Computed values

Crystal & Symmetry & System & Method & Remark & Surface energy γ [J m⁻²] \\
\hline
VTi3C3N(11-20) surface & R3m, #160 & t_film = 4.5 Å & HISS & doubtful: it includes the strain energy of another functional's geometry & 3.96 \\